Computed values

## Ni₂CoMo(001) surface (Cmcm), 6.2 Å film
MACE-MPA-0 (machine-learned potential) results
surface energy: 2.34 J/m²

## In2BiO5 (C2/c)
MACE-MPA-0 (machine-learned potential) results
volume: 14.7 Å³ per atom

## BaLaSi2 (Cmcm), (100) surface, 9.1 Å film
HSE06 results
calculated band gap: 0.00 eV

## GaZr₃Hf₃Sb₂ (P6̄2m)
r²SCAN results
volume: 21.5 Å³ per atom